First-principles data

optPBE-vdW predicts that TiMnRuAl in F-43m has a DOS near EF (about ±0.4 eV) of 0.864 states/eV per atom, a spin polarisation of the electronic states near the Fermi level of -78.23 % and a largest on-site spin moment of 2.122 μ_B.

PBEsol predicts that a (110) film of W5As4 (about 14 Å thick) has a DOS near EF (about ±0.2 eV) of 0.573 states/eV per atom.

PBEsol predicts that the Cl_Se defect (next to 2 Pt and 1 Ta) in a sheet of TaPtS2Se2 (12.5% Cl doping) has a thickness t measured between outermost atomic centres of 3.774 Å, a ⟨d⟩ from the doped site to its 3 NNs of 2.912 Å and a relative change in area per atom of 0.507 %.

r²SCAN+rVV10 predicts that the neutral V_La defect in La2PdNi3As4 in P-4m2, No. 115 (30 atoms/cell) has a DOS near EF (about ±0.4 eV) of 0.551 states/eV per atom.